Calculated properties

| formula | case | theory | remark | result |
|---|---|---|---|---|
| polar orthorhombic (Pca21) HfO2 with Al on 3.12% of the cation sites and F on 1.56% of the anion sites | stress-free, one quasi-random Hf31AlO63F cell, single domain, axis 1 the long one and 3 along the polarization as counted from fluorite | r2SCAN | not checked against measurements | piezoelectric constant d33 -1.5 pm/V; piezoelectric constant d31 -5.0 pm/V; piezoelectric constant d32 -1.7 pm/V; piezoelectric constant d15 -4.7 pm/V; piezoelectric constant d24 6.2 pm/V; piezoelectric constant d33,f of a clamped film (along c) -3.25 pm/V |
| HfO2 (polar orthorhombic, Pca2_1) co-doped with Al on 6.25% and Si on 3.12% of cation sites, with charge-compensating vacancies on 1.56% of the O sublattice | mechanically free, single Hf29Al2SiO63 SQS, monodomain, long axis as 1, polarization as 3, sign of P taken from the fluorite reference | r2SCAN | not checked against measurements; uncertain, as one strain is very soft | piezoelectric constant d33 -3.0 pm/V; piezoelectric constant d31 -6.8 pm/V; piezoelectric constant d32 -0.6 pm/V; piezoelectric constant d15 -29.7 pm/V; piezoelectric constant d24 10.7 pm/V |
| Hf-substituted wurtzite Zn0.67Mg0.33O (cation-site fraction 4.17%) with compensating cation vacancies (cation-site fraction 4.17%) | no applied stress, one SQS realization with cell contents Zn28Mg16Hf2O48, uniformly poled (one domain) | r2SCAN | the same calculation in r2SCAN+rVV10 missed its lab check | piezoelectric constant d33 29.7 pm/V; piezoelectric constant d31 -11.1 pm/V; piezoelectric constant d15 -8.0 pm/V; piezoelectric constant d33,f of a clamped film (along c) 12.90 pm/V |
| HfO2:Ti (Pca2₁, Ti on 18.8% of cation sites) | mechanically free, single Hf26Ti6O64 SQS, monodomain, long axis as 1, polarization as 3, sign of P taken from the fluorite reference | PBEsol | not checked against measurements; uncertain, as one strain is very soft; functionals disagree widely | piezoelectric constant d33 -2.5 pm/V |
| Hf0.5Zr0.5O2 (polar orthorhombic Pca2₁) doped with B on 12.5% of the cation sublattice and charge-balanced by vacancies on 3.12% of O sites | mechanically free, single Hf14Zr14B4O62 SQS, monodomain, long axis as 1, polarization as 3, sign of P taken from the fluorite reference | PBEsol | not checked against measurements | piezoelectric constant d33 -1.6 pm/V; piezoelectric constant d31 -3.4 pm/V; piezoelectric constant d32 -1.0 pm/V; piezoelectric constant d15 -3.4 pm/V; piezoelectric constant d24 5.4 pm/V; piezoelectric constant d33,f of a clamped film (along c) -2.84 pm/V |
| HfO2 (polar orthorhombic Pca2₁) doped with La on 12.5% of the cation sublattice and charge-balanced by vacancies on 3.12% of O sites | mechanically free, single Hf28La4O62 SQS, monodomain, long axis as 1, polarization as 3, sign of P taken from the fluorite reference | HSE06 | not checked against measurements; the polar phase is strongly distorted | piezoelectric constant d33 2.9 pm/V; piezoelectric constant d31 -6.0 pm/V; piezoelectric constant d32 -3.2 pm/V; piezoelectric constant d15 -4.1 pm/V; piezoelectric constant d24 9.9 pm/V; piezoelectric constant d33,f of a clamped film (along c) 0.16 pm/V |
| Sn-doped polar orthorhombic (Pca2_1) HfO2 with Sn on 6.25% of the cation sites and uncompensated vacancies on 1.56% of the O sites | mechanically free, single Hf30Sn2O63 SQS, monodomain, long axis as 1, polarization as 3, sign of P taken from the fluorite reference | r2SCAN+rVV10 | not checked against measurements | piezoelectric constant d33 -1.9 pm/V; piezoelectric constant d31 -3.7 pm/V; piezoelectric constant d32 -2.2 pm/V; piezoelectric constant d15 -3.3 pm/V; piezoelectric constant d24 6.3 pm/V; piezoelectric constant d33,f of a clamped film (along c) -3.56 pm/V |
| AlN (wurtzite), Mg content 12.5% and Zr content 12.5% of cation sites | no applied stress, one SQS realization with cell contents Al36Mg6Zr6N48, uniformly poled (one domain) | HSE06 | the same calculation in r2SCAN+rVV10 missed its lab check | piezoelectric constant d33 15.6 pm/V; piezoelectric constant d31 -5.5 pm/V; piezoelectric constant d15 -2.6 pm/V; piezoelectric constant d33,f of a clamped film (along c) 10.15 pm/V |
| wurtzite ZnO with Na on 4.17% of the cation sites and Al on 4.17% of the cation sites | stress-free, one quasi-random Zn44Na2Al2O48 cell, single domain | LDA | the same calculation in r2SCAN+rVV10 missed its lab check | piezoelectric constant d33 11.8 pm/V; piezoelectric constant d31 -5.9 pm/V; piezoelectric constant d15 -13.6 pm/V; piezoelectric constant d33,f of a clamped film (along c) 5.68 pm/V |
| wz-GaN with a cation-site Lu concentration of 25% | no applied stress, one SQS realization with cell contents Ga36Lu12N48, uniformly poled (one domain) | r2SCAN+rVV10 | this method missed its lab check | piezoelectric constant d33 9.7 pm/V; piezoelectric constant d31 -4.1 pm/V; piezoelectric constant d15 -3.9 pm/V; piezoelectric constant d33,f of a clamped film (along c) 5.89 pm/V |
| ZnO (wurtzite), Na content 8.33% and Al content 8.33% of cation sites | no applied stress, one SQS realization with cell contents Zn40Na4Al4O48, uniformly poled (one domain) | LDA | the same calculation in r2SCAN+rVV10 missed its lab check | piezoelectric constant d33 13.9 pm/V; piezoelectric constant d31 -6.5 pm/V; piezoelectric constant d15 -13.3 pm/V; piezoelectric constant d33,f of a clamped film (along c) 6.74 pm/V |
| Sc-doped wurtzite AlN (16.7% of cations replaced), dopants in full columns along [0001] | no applied stress or strain, Al40Sc8N48 cell, mono-domain | HSE06 | - | piezoelectric constant d33 10.0 pm/V; piezoelectric constant d31 -3.8 pm/V; piezoelectric constant d15 -2.5 pm/V; piezoelectric constant d33,f of a clamped film (along c) 6.85 pm/V |
| polar orthorhombic (Pca21) ZrO2 with Zn on 3.12% of the cation sites and compensating vacancies on 1.56% of the O sites | stress-free, one quasi-random Zr31ZnO63 cell, single domain, axis 1 the long one and 3 along the polarization as counted from fluorite | r2SCAN+rVV10 | not checked against measurements | piezoelectric constant d33 -2.2 pm/V; piezoelectric constant d31 -2.6 pm/V; piezoelectric constant d32 -3.6 pm/V; piezoelectric constant d15 -2.8 pm/V; piezoelectric constant d24 8.6 pm/V; piezoelectric constant d33,f of a clamped film (along c) -4.11 pm/V |
| GaN (wurtzite), Mg content 12.5% and Mo content 4.17% of cation sites | no applied stress, one SQS realization with cell contents Ga40Mg6Mo2N48, uniformly poled (one domain) | r2SCAN | the same calculation in r2SCAN+rVV10 missed its lab check | piezoelectric constant d33 3.8 pm/V; piezoelectric constant d31 -1.7 pm/V; piezoelectric constant d15 -2.7 pm/V; piezoelectric constant d33,f of a clamped film (along c) 2.79 pm/V |
| polar orthorhombic (Pca21) Hf0.5Zr0.5O2 with Al on 12.5% of the cation sites, Ce on 6.25% of the cation sites and compensating vacancies on 3.12% of the O sites | stress-free, one quasi-random Hf13Zr13Al4Ce2O62 cell, single domain, axis 1 the long one and 3 along the polarization as counted from fluorite | PBEsol | not checked against measurements; uncertain, as one strain is very soft | piezoelectric constant d33 -4.4 pm/V; piezoelectric constant d31 -1.2 pm/V; piezoelectric constant d32 -5.4 pm/V; piezoelectric constant d15 -1.1 pm/V; piezoelectric constant d24 12.2 pm/V |
| GaN (wurtzite), Zn content 4.17% and Ta content 2.08% of cation sites | no applied stress, one SQS realization with cell contents Ga45Zn2TaN48, uniformly poled (one domain) | HSE06 | the same calculation in r2SCAN+rVV10 missed its lab check | piezoelectric constant d33 2.8 pm/V; piezoelectric constant d31 -1.4 pm/V; piezoelectric constant d15 -2.9 pm/V; piezoelectric constant d33,f of a clamped film (along c) 2.08 pm/V |
| AlN (wurtzite), Ca content 16.7% and Ti content 16.7% of cation sites | no applied stress, one SQS realization with cell contents Al32Ca8Ti8N48, uniformly poled (one domain) | r2SCAN | the same calculation in r2SCAN+rVV10 missed its lab check | piezoelectric constant d33 9.2 pm/V; piezoelectric constant d31 -3.8 pm/V; piezoelectric constant d15 -3.2 pm/V; piezoelectric constant d33,f of a clamped film (along c) 5.66 pm/V |
| wz-GaN with a cation-site Sc concentration of 50% | no applied stress, one SQS realization with cell contents Ga24Sc24N48, uniformly poled (one domain) | r2SCAN | the same calculation in r2SCAN+rVV10 missed its lab check | piezoelectric constant d33 37.2 pm/V; piezoelectric constant d31 -13.0 pm/V; piezoelectric constant d15 -2.1 pm/V; piezoelectric constant d33,f of a clamped film (along c) 16.10 pm/V |
| vacancy-compensated HfO2:Al (space group Pca21, 6.25 at.% Al on a cation basis, 1.56% of O sites empty, dopants filling neighboring cation planes ⊥ c in turn) | stress-free Hf30Al2O63 cell, monodomain, 1 = long axis, 3 = polarization direction with fluorite as the nonpolar reference | r2SCAN+rVV10 | not checked against measurements | piezoelectric constant d33 -2.0 pm/V; piezoelectric constant d31 -4.5 pm/V; piezoelectric constant d32 -1.2 pm/V; piezoelectric constant d15 -4.2 pm/V; piezoelectric constant d24 6.7 pm/V; piezoelectric constant d33,f of a clamped film (along c) -3.54 pm/V |
| polar orthorhombic (Pca21) HfO2 with Al on 12.5% of the cation sites, Ce on 6.25% of the cation sites and compensating vacancies on 3.12% of the O sites | stress-free, one quasi-random Hf26Al4Ce2O62 cell, single domain, axis 1 the long one and 3 along the polarization as counted from fluorite | r2SCAN+rVV10 | not checked against measurements; uncertain, as one strain is very soft | piezoelectric constant d33 -7.2 pm/V; piezoelectric constant d31 -0.8 pm/V; piezoelectric constant d32 -2.7 pm/V; piezoelectric constant d15 -0.2 pm/V; piezoelectric constant d24 11.0 pm/V |
| polar orthorhombic (Pca21) HfO2 with Al on 12.5% of the cation sites, Ti on 6.25% of the cation sites and compensating vacancies on 3.12% of the O sites | stress-free, one quasi-random Hf26Al4Ti2O62 cell, single domain, axis 1 the long one and 3 along the polarization as counted from fluorite | LDA | not checked against measurements; uncertain, as one strain is very soft | piezoelectric constant d33 -6.9 pm/V; piezoelectric constant d31 -4.0 pm/V; piezoelectric constant d32 -3.7 pm/V; piezoelectric constant d15 -3.6 pm/V; piezoelectric constant d24 8.6 pm/V |
| wz-GaN with a cation-site La concentration of 25% | no applied stress, one SQS realization with cell contents Ga36La12N48, uniformly poled (one domain) | LDA | the same calculation in r2SCAN+rVV10 missed its lab check | piezoelectric constant d33 9.5 pm/V; piezoelectric constant d31 -5.5 pm/V; piezoelectric constant d15 -11.6 pm/V; piezoelectric constant d33,f of a clamped film (along c) 4.81 pm/V |
| wz-ZnO with a cation-site Sr concentration of 16.7% | no applied stress, one SQS realization with cell contents Zn40Sr8O48, uniformly poled (one domain) | HSE06 | the same calculation in r2SCAN+rVV10 missed its lab check | piezoelectric constant d33 15.9 pm/V; piezoelectric constant d31 -7.5 pm/V; piezoelectric constant d15 -12.1 pm/V; piezoelectric constant d33,f of a clamped film (along c) 7.46 pm/V |
| polar Pca2₁ HfO2 with cation-site V and anion-site N fractions of 6.25% and 3.12% respectively | mechanically free, single Hf30V2O62N2 SQS, monodomain, long axis as 1, polarization as 3, sign of P taken from the fluorite reference | PBEsol | not checked against measurements | piezoelectric constant d33 -2.3 pm/V; piezoelectric constant d31 -8.5 pm/V; piezoelectric constant d32 -2.7 pm/V; piezoelectric constant d15 -8.4 pm/V; piezoelectric constant d24 6.3 pm/V; piezoelectric constant d33,f of a clamped film (along c) -5.02 pm/V |
| wurtzite Al0.67Sc0.33N with Ti on 12.5% of the cation sites and compensating vacancies on 4.17% of the cation sites | stress-free, one quasi-random Al24Sc16Ti6N48 cell, single domain | HSE06 | the same calculation in r2SCAN+rVV10 missed its lab check | piezoelectric constant d33 66.9 pm/V; piezoelectric constant d31 -21.9 pm/V; piezoelectric constant d15 -0.8 pm/V; piezoelectric constant d33,f of a clamped film (along c) 25.30 pm/V |
| wurtzite Al0.75Sc0.25N carrying Be on the cation sublattice at 2.08% site occupancy and O on the anion sublattice at 2.08% site occupancy | no applied stress, one SQS realization with cell contents Al35Sc12BeN47O, uniformly poled (one domain) | r2SCAN | the same calculation in r2SCAN+rVV10 missed its lab check | piezoelectric constant d33 14.3 pm/V; piezoelectric constant d31 -5.3 pm/V; piezoelectric constant d15 -2.3 pm/V; piezoelectric constant d33,f of a clamped film (along c) 8.91 pm/V |
| wurtzite GaN with Ca on 25% of the cation sites and Zr on 25% of the cation sites | stress-free, one quasi-random Ga24Ca12Zr12N48 cell, single domain | r2SCAN | the same calculation in r2SCAN+rVV10 missed its lab check | piezoelectric constant d33 28.8 pm/V; piezoelectric constant d31 -10.7 pm/V; piezoelectric constant d15 -3.9 pm/V; piezoelectric constant d33,f of a clamped film (along c) 13.68 pm/V |
| anion-substituted WZ ZnO ([S] = 4.17% of anions) | no applied stress or strain, Zn48O46S2 cell, mono-domain | PBEsol | the same calculation in r2SCAN+rVV10 missed its lab check | piezoelectric constant d33 11.5 pm/V; piezoelectric constant d31 -5.8 pm/V; piezoelectric constant d15 -13.4 pm/V; piezoelectric constant d33,f of a clamped film (along c) 5.73 pm/V |
| wurtzite AlN with Li on 16.7% of the cation sites and Ta on 16.7% of the cation sites | stress-free, one quasi-random Al32Li8Ta8N48 cell, single domain | PBEsol | the same calculation in r2SCAN+rVV10 missed its lab check; uncertain, as one strain is very soft; functionals disagree widely | piezoelectric constant d33 94.0 pm/V |
| wurtzite AlN with Zn on 16.7% of the cation sites and Ta on 8.33% of the cation sites | stress-free, one quasi-random Al36Zn8Ta4N48 cell, single domain | PBEsol | the same calculation in r2SCAN+rVV10 missed its lab check | piezoelectric constant d33 7.7 pm/V; piezoelectric constant d31 -3.0 pm/V; piezoelectric constant d15 -3.2 pm/V; piezoelectric constant d33,f of a clamped film (along c) 5.44 pm/V |
| wurtzite GaN with In on 8.33% of the cation sites | stress-free, one quasi-random Ga44In4N48 cell, single domain | r2SCAN | the same calculation in r2SCAN+rVV10 missed its lab check | piezoelectric constant d33 2.8 pm/V; piezoelectric constant d31 -1.5 pm/V; piezoelectric constant d15 -3.2 pm/V; piezoelectric constant d33,f of a clamped film (along c) 2.06 pm/V |
| Y-doped polar orthorhombic (Pca2_1) HfO2 with Y on 6.25% of cation sites, compensating vacancies on 1.56% and uncompensated vacancies on 3.12% of the O sites | mechanically free, single Hf30Y2O61 SQS, monodomain, long axis as 1, polarization as 3, sign of P taken from the fluorite reference | HSE06 | not checked against measurements; an electronic state is unsure | piezoelectric constant d33 -2.3 pm/V; piezoelectric constant d31 -2.8 pm/V; piezoelectric constant d32 -1.3 pm/V; piezoelectric constant d15 -2.7 pm/V; piezoelectric constant d24 5.1 pm/V; piezoelectric constant d33,f of a clamped film (along c) -3.50 pm/V |